## oxidative attack of Cl₂ on the In–As bond of the In(OH)₂(H₂O)–AsH₂ cluster model of InAs in water, alternative path (not the lowest found) via multi-step oxidation, 3 extra explicit waters, 1 M etchant
LC-ωPBE-D3(BJ)/SMD//B3LYP-D4 results
remark: this method missed its lab check; rough, as a constrained structure stands in for a saddle; the metal has fewer neighbors than in many solids, so may react far more easily than its film; the metal may hold too few waters; ωB97M-V's barriers on metals are below measured ones
Gibbs energy barrier at 25 °C (largest rise from the reactants or any minimum reached first): 13.7 kJ/mol

## wet-etch step in which aqueous F⁻ breaks the Ta-N bond of TaO(OH)₂-NHTaO(OH)₂ (a surface cluster model of surface-oxidized tantalum nitride), 3 added explicit waters, c(etchant) = 1 mol/L, via initial addition of the new group to the metal
ωB97M-V/SMD//B3LYP-D4 results
remark: this method missed its lab check; the metal has fewer neighbors than in many solids, so may react far more easily than its film; the metal may hold too few waters; ωB97M-V's barriers on metals are below measured ones; forms with a further bridge, which can be much lower, were left out
Gibbs energy barrier at 25 °C (largest rise from the reactants or any minimum reached first): 40.8 kJ/mol
log10 of the Eyring rate per bond in s⁻¹ (25 °C, 1 mol/L of etchant): 5.6

## aqueous-phase oxidation of SiH₂(OH)-SiH₃ (a model cluster for silicon) by ClO⁻ at the Si-Si bond, alternative path (not the lowest found) via multi-step oxidation, 3 extra explicit waters, 1 M etchant
PBE0-D3(BJ)/SMD//B3LYP-D4 results
remark: this method missed its lab check; only the oxidant's O transfer was searched, and its Cl transfer may be much faster
Gibbs energy barrier at 25 °C (largest rise from the reactants or any minimum reached first): 39.9 kJ/mol

## aqueous-phase Si–N bond breaking by HF in silicon nitride modeled by the SiF₃-N(SiH₃)₂ cluster, microsolvated by 4 extra waters, 1 mol/L etchant, associative route, not the most favorable path found
PBE0-D3(BJ)/SMD//B3LYP-D4 results
remark: this method missed its lab check; ωB97M-V's Si-N barriers are far below those from measured etch rates
Gibbs energy barrier at 25 °C (largest rise from the reactants or any minimum reached first): 42.2 kJ/mol

## the aqueous cleavage of the Si-N bond of SiF3-NHSiF3 (a cluster model of silicon nitride) by OH⁻, 3 further explicit waters, etchant at 1 mol/L, an alternative to the lowest path found, associative path
ωB97M-V/C-PCM//B3LYP-D4 results
remark: this method missed its lab check; ωB97M-V's Si-N barriers are far below those from measured etch rates
Gibbs energy barrier at 25 °C (largest rise from the reactants or any minimum reached first): 84.6 kJ/mol

## the aqueous cleavage of the Si-N bond of Si(OSi(OH)3)(OH)2-NHSiH3 (a cluster model of nitride with silica on it) by two HF, 3 further explicit waters, etchant at 1 mol/L, its parts already together, associative path
r2SCAN-D4/SMD//B3LYP-D4 results
remark: this method missed its lab check; ωB97M-V's Si-N barriers are far below those from measured etch rates
Gibbs energy barrier at 25 °C (largest rise from the reactants or any minimum reached first): 26.1 kJ/mol
log10 of the Eyring rate per bond in s⁻¹ (25 °C, 1 mol/L of preassociated etchant): 8.2

## aqueous-phase Si–N bond cleavage by H2O in the silicon nitride model cluster SiF₃-NHSi(OH)₃, associative mechanism, in pure water, 3 extra water molecules treated explicitly
r2SCAN-D4/SMD//B3LYP-D4 results
remark: this method missed its lab check; ωB97M-V's Si-N barriers are far below those from measured etch rates
Gibbs energy barrier at 25 °C (largest rise from the reactants or any minimum reached first): 16.2 kJ/mol
log10 of the Eyring rate per bond in s⁻¹ (25 °C, in pure water): 9.9

## aqueous etch step in which acid hydrolysis with H₃O⁺ breaks the Si-N bond of SiF₂-NH in silicon nitride modeled as the ring cluster SiF₂NH(SiH₂NH)₃, 3 additional explicit H₂O, etchant at 1 mol L⁻¹, associative reaction path
ωB97M-V/C-PCM//B3LYP-D4 results
remark: this method missed its lab check; ωB97M-V's Si-N barriers are far below those from measured etch rates
Gibbs energy barrier at 25 °C (largest rise from the reactants or any minimum reached first): 48.1 kJ/mol
log10 of the Eyring rate per bond in s⁻¹ (25 °C, 1 mol/L of etchant): 4.4

## HCl-mediated Cd–S bond scission in the CdS model cluster Cd(OH)(H₂O)₂-SH in water, with 3 extra waters treated explicitly, 1 mol L⁻¹ preassembled etchant, metal first coordinates the incoming group
PBE0-D3(BJ)/SMD//B3LYP-D4 results
remark: this method missed its lab check; the metal has fewer neighbors than in many solids, so may react far more easily than its film; the metal may hold too few waters; ωB97M-V's barriers on metals are below measured ones
Gibbs energy barrier at 25 °C (largest rise from the reactants or any minimum reached first): 67.4 kJ/mol
log10 of the Eyring rate per bond in s⁻¹ (25 °C, 1 mol/L of preassociated etchant): 1.0

## H₃O⁺-assisted Si–O bond scission of SiF₃-OH by aqueous H₃PO₄, reactants plus 3 explicit H2O, preformed etchant complex conc. 1 M, associative mechanism
PBE0-D3(BJ)/SMD//B3LYP-D4 results
remark: this method missed its lab check
Gibbs energy barrier at 25 °C (largest rise from the reactants or any minimum reached first): 56.2 kJ/mol
log10 of the Eyring rate per bond in s⁻¹ (25 °C, 1 mol/L of preassociated etchant): 3.0

## SiH₃-SiH₃ + H2O in water, Si-Si bond cleavage (cluster model of silicon), associative mechanism, in pure water, 4 extra water molecules treated explicitly
ωB97M-V/C-PCM//B3LYP-D4 results
remark: this method missed its lab check
Gibbs energy barrier at 25 °C (largest rise from the reactants or any minimum reached first): 140.3 kJ/mol
log10 of the Eyring rate per bond in s⁻¹ (25 °C, in pure water): -11.8

## Si-C scission of Si(OH)₃-CH₂F by OH⁻ in water, modelling a low-k film before or after plasma exposure, 3 additional explicit H₂O, etchant at 1 mol L⁻¹, associative reaction path
LC-ωPBE-D3(BJ)/SMD//B3LYP-D4 results
remark: this method missed its lab check
Gibbs energy barrier at 25 °C (largest rise from the reactants or any minimum reached first): 113.8 kJ/mol
log10 of the Eyring rate per bond in s⁻¹ (25 °C, 1 mol/L of etchant): -7.1

## wet etching of the Si-N bond in SiF₂-NH of the ring cluster SiF₂NH(SiH₂NH) (silicon nitride model) by HF and H₃O⁺, reactants plus 3 explicit H2O, preformed etchant complex conc. 1 M, associative mechanism
PBE0-D3(BJ)/SMD//B3LYP-D4 results
remark: this method missed its lab check; rough, as its top isn't a saddle; ωB97M-V's Si-N barriers are far below those from measured etch rates
Gibbs energy barrier at 25 °C (largest rise from the reactants or any minimum reached first): 28.9 kJ/mol
log10 of the Eyring rate per bond in s⁻¹ (25 °C, 1 mol/L of preassociated etchant): 7.7

## the aqueous oxidation of the Si-Si bond of Si(OH)3-SiH(SiH3)2 (a cluster model of silicon) by H2O2, 3 further explicit waters, etchant at 1 mol/L, multistep oxidation
r2SCAN-D4/SMD//B3LYP-D4 results
remark: this method missed its lab check
Gibbs energy barrier at 25 °C (largest rise from the reactants or any minimum reached first): 61.8 kJ/mol
log10 of the Eyring rate per bond in s⁻¹ (25 °C, 1 mol/L of etchant): 2.0

## H₃PO₄-assisted hydrolysis of the Si-O bond of Si(CH₂CH₂CF₃)(OH)₂-OSiH₃ in water (cluster model of a low-k film or silane monolayer), microsolvated by 3 extra waters, 1 mol/L etchant, associative route, not the most favorable path found
ωB97M-V/C-PCM//B3LYP-D4 results
remark: this method missed its lab check
Gibbs energy barrier at 25 °C (largest rise from the reactants or any minimum reached first): 110.1 kJ/mol

## Si-H bond oxidation of SiF₃-H by H₂O₂/NH₃ in water, extra explicit H2O: 3, etchant: 1 M and preassociated, oxidation: multistep
DLPNO-CCSD(T)/CBS//B3LYP-D4 plus ωB97M-V/SMD solvation results
remark: this method missed its lab check
Gibbs energy barrier at 25 °C (largest rise from the reactants or any minimum reached first, even off the path): 78.9 kJ/mol
log10 of the Eyring rate per bond in s⁻¹ (25 °C, 1 mol/L of preassociated etchant): -1.0

## the aqueous cleavage of the Si-Ge bond of Si(GeH3)(OH)2-GeH3 (a cluster model of SiGe) by HF2⁻, 6 further explicit waters, etchant at 1 mol/L, associative path
PBE0-D3(BJ)/SMD//B3LYP-D4 results
remark: this method missed its lab check; ωB97M-V's barriers for Ge and SiGe are far above those from measured etch rates
Gibbs energy barrier at 25 °C (largest rise from the reactants or any minimum reached first): 49.7 kJ/mol
log10 of the Eyring rate per bond in s⁻¹ (25 °C, 1 mol/L of etchant): 4.1

## hydrolytic cleavage of the germanium–silicon bond of the SiGe model compound Ge(OH)₃-SiH₃ facilitated by aqueous NH₃, 3 additional explicit H₂O, etchant at 1 mol L⁻¹, associative reaction path
LC-ωPBE-D3(BJ)/SMD//B3LYP-D4 results
remark: this method missed its lab check; ωB97M-V's barriers for Ge and SiGe are far above those from measured etch rates
Gibbs energy barrier at 25 °C (largest rise from the reactants or any minimum reached first): 129.4 kJ/mol
log10 of the Eyring rate per bond in s⁻¹ (25 °C, 1 mol/L of etchant): -9.9

## acidic Zr–O hydrolysis (cluster: Zr(OH)₃-OZr(OH)₃, model for: ZrO₂, etchant: aq. H₃O⁺), microsolvated with 1 extra H2O, 1 mol·L⁻¹ etchant, hydrolysis mechanism
ωB97M-V/SMD//B3LYP-D4 results
remark: this method missed its lab check; a structure keeps a stray imaginary mode; the metal has fewer neighbors than in many solids, so may react far more easily than its film; the metal may hold too few waters; with so few waters the barrier may be far off; ωB97M-V's barriers on metals are below measured ones; forms with a further bridge, which can be much lower, were left out
Gibbs energy barrier at 25 °C (largest rise from the reactants or any minimum reached first): 54.7 kJ/mol
log10 of the Eyring rate per bond in s⁻¹ (25 °C, 1 mol/L of etchant): 3.2

## aqueous HF₂⁻ cleavage of the Si-As bond of the SiF₃-AsH₂ cluster, a model of arsenic-doped silicon, microsolvated by 3 extra waters, 1 mol/L etchant, associative route, not the most favorable path found
ωB97M-V/C-PCM//B3LYP-D4 results
remark: this method missed its lab check; rough, as a constrained structure stands in for a saddle
Gibbs energy barrier at 25 °C (largest rise from the reactants or any minimum reached first): 39.8 kJ/mol

## aqueous TaO(OH)₂-OTaO(OH)₂ + H₂PO₄⁻ reaction (Ta–O cleavage, Ta₂O₅ cluster model), 3 added explicit waters, c(etchant) = 1 mol/L, via initial addition of the new group to the metal
LC-ωPBE-D3(BJ)/SMD//B3LYP-D4 results
remark: this method missed its lab check; the metal has fewer neighbors than in many solids, so may react far more easily than its film; the metal may hold too few waters; ωB97M-V's barriers on metals are below measured ones; forms with a further bridge, which can be much lower, were left out
Gibbs energy barrier at 25 °C (largest rise from the reactants or any minimum reached first, even off the path): 58.3 kJ/mol
log10 of the Eyring rate per bond in s⁻¹ (25 °C, 1 mol/L of etchant): 2.6

## aqueous cleavage of the Ga-O bond of Ga(OH)2(H2O)-OSn(OH)3 (a cluster model of an oxide of In, Ga, Zn or Sn, such as IGZO or ITO) by acid hydrolysis with H3O⁺, 3 additional explicit water molecules, 1 M etchant, hydrolysis
ωB97M-V/SMD//B3LYP-D4 results
remark: this method missed its lab check; a structure keeps a stray imaginary mode; the metal has fewer neighbors than in many solids, so may react far more easily than its film; the metal may hold too few waters; ωB97M-V's barriers on metals are below measured ones; forms with a further bridge, which can be much lower, were left out
Gibbs energy barrier at 25 °C (largest rise from the reactants or any minimum reached first): 44.4 kJ/mol
log10 of the Eyring rate per bond in s⁻¹ (25 °C, 1 mol/L of etchant): 5.0

## OH⁻-mediated Ge–O cleavage of Ge(OH)F₂-OSiH₃, a cluster model of oxidized SiGe, in aqueous solution, microsolvated by 3 extra waters, 1 mol/L etchant, associative route, not the most favorable path found
ωB97M-V/SMD//B3LYP-D4 results
remark: this method missed its lab check
Gibbs energy barrier at 25 °C (largest rise from the reactants or any minimum reached first): 55.7 kJ/mol

## aqueous cleavage of the Si-O bond of Si(OH)-O at a corner of the cage Si4O6, whose other corners bear H (a cluster model of SiO2) by water (helped by H3PO4), microsolvated by 3 extra waters, 1 mol/L etchant, associative route, not the most favorable path found
ωB97M-V/C-PCM//B3LYP-D4 results
remark: this method missed its lab check
Gibbs energy barrier at 25 °C (largest rise from the reactants or any minimum reached first): 89.7 kJ/mol